DFT results

At the harmonic transition-state theory on rev-vdW-DF2 level, the reaction Ru(CH2CHCHCH2)(PhEt)* → Ru(PhEt)* + CH2CHCHCH2* on Ru(10-11) (PhEt: ethylbenzene) (remark: this method missed its lab check on barriers) shows a log10(k_rev/s⁻¹) at 300 °C, per site at unit coverages of 10.9. According to harmonic transition-state theory on RPBE//rev-vdW-DF2, SiH3SiH2SiH2* → SiH2SiH2* + SiH3* on the Ni/Si-terminated NiSi(010) surface (b < a < c) (remark: a pose with a barely broken bond is lower) has a log10(k_rev/s⁻¹) at 300 °C, per site at unit coverages of 4.7. According to harmonic transition-state theory on rev-vdW-DF2, Si3H8* → SiH3SiH2SiH2* + H* on Co/Si-terminated CoSi(100) with 1.9 Cp/nm² preadsorbed (1.56 nm² cell) (remark: this method missed its lab check on clean surfaces' barriers; an adsorbate has partly split) has a log10(k_rev/s⁻¹) at 300 °C, per site at unit coverages of 7.0. According to harmonic transition-state theory on RPBE//rev-vdW-DF2, Ir(cod)(Cp)* → Ir(cyclo[CCH2CH2CHCHCH2CH2CH])(Cp)* + H* on Ir(211) (cod: 1,5-cyclooctadiene) (remark: the barrier may be far too high, as the path may not begin at the reactant's lowest pose) has a log10(k_rev/s⁻¹) at 300 °C, per site at unit coverages of -6.1 and a log₁₀ of the surface reaction probability per collision from the gas phase at 300 °C of -4.1. At the harmonic transition-state theory on rev-vdW-DF2 level, the cleavage of CH3C(CH)NH2* into CH2C(CH)NH2* and H* on the Al/Cu-terminated (101) surface of θ-phase CuAl2 (remark: this method missed its lab check on barriers; the surface itself rearranges) shows a log10(k_rev/s⁻¹) at 300 °C, per site at unit coverages of 6.2. At the harmonic transition-state theory on rev-vdW-DF2 level, the Langmuir–Hinshelwood step Si3H8* + Br* → SiH3SiH2SiH2* + HBr* on Br-precovered (7.4 Br per nm²), Si-terminated Mo3Si(110) (1.35 nm² cell) (remark: this method missed its lab check on clean surfaces' barriers; the barrier may be too high, as the path starts above the reactants' lowest state; the layer rearranges into a higher form than its reference, and a lower one may exist) shows a log10(k_rev/s⁻¹) at 300 °C, per site at unit coverages of -3.6. According to harmonic transition-state theory on rev-vdW-DF2, the reaction Sc(Me-amd)Cp2* → Sc(Me-amd)(Cp)* + (Cp)* on Sc/Si-terminated ScSi(010) (axes c < a < b) (Me-amd: N,N'-dimethylacetamidinate) (remark: this method missed its lab check on barriers) has a log10(k_rev/s⁻¹) at 300 °C, per site at unit coverages of 4.3 and a log₁₀ of the surface reaction probability per collision from the gas phase at 300 °C of 0.0. At the harmonic transition-state theory on r2SCAN+rVV10//rev-vdW-DF2 level, the reaction AlCpI* → AlI* + (Cp)* on Al-terminated NiAl(100) (remark: the same calculation in rev-vdW-DF2 missed its lab check on barriers; the barrier may be far too high, as the path may not begin at the reactant's lowest pose; further bonds break past the saddle) shows a log10(k_rev/s⁻¹) at 300 °C, per site at unit coverages of -0.3. According to harmonic transition-state theory on RPBE//rev-vdW-DF2, the reaction Al(CH3)3* → Al(CH3)2* + CH3* on Al-terminated RuAl(100) precovered with 11.2 CO per nm² (1.07 nm² cell) (remark: the layer rearranges into a higher form than its reference, and a lower one may exist; an adsorbed state may be short-lived; the surface itself rearranges; the path may rise further; only an estimate, as no saddle converged) has a log10(k_rev/s⁻¹) at 300 °C, per site at unit coverages of -7.9. According to harmonic transition-state theory on rev-vdW-DF2, CHCHCCCH(ads) → C2H2(ads) + CHCC(ads) on mixed-terminated (Co/Si) CoSi2(110) (remark: this method missed its lab check on barriers) has a log10(k_rev/s⁻¹) at 300 °C, per site at unit coverages of 1.1. According to harmonic transition-state theory on r2SCAN+rVV10//rev-vdW-DF2, the reaction SiH4* → SiH3* + H* on Rh(111) precovered with 2.5 Me-amd per nm² (1.57 nm² cell, Me-amd: N,N'-dimethylacetamidinate) (remark: the same calculation in rev-vdW-DF2 missed its lab check on clean surfaces' barriers; a bond is so stretched that an adsorbate may be little more than its pieces; the path may rise further; only an estimate, as no saddle converged; the slab's lower magnetic state isn't used) has a log10(k_rev/s⁻¹) at 300 °C, per site at unit coverages of -15.3. At the harmonic transition-state theory on r2SCAN+rVV10//rev-vdW-DF2 level, the splitting of surface-bound Si2H6 into 2 surface-bound SiH3 fragments on the (321) face of molybdenum already carrying 3.6 N(CH3)2 per square nanometer (1.11 nm² cell) (remark: the same calculation in rev-vdW-DF2 missed its lab check on clean surfaces' barriers; an adsorbed state may be short-lived; the layer rearranges into a higher form than its reference, and a lower one may exist; getting through the layer probably has a higher barrier; only an estimate, as no saddle converged) shows a log10(k_rev/s⁻¹) at 300 °C, per site at unit coverages of -17.5. According to harmonic transition-state theory on r2SCAN+rVV10//rev-vdW-DF2, the elementary step SiClI3* → SiI3* + Cl* on Si-terminated MoSi2(10-11) (hexagonal phase) (remark: the same calculation in rev-vdW-DF2 missed its lab check on barriers; the surface itself rearranges; an adsorbate has partly split) has a log10(k_rev/s⁻¹) at 300 °C, per site at unit coverages of -9.8.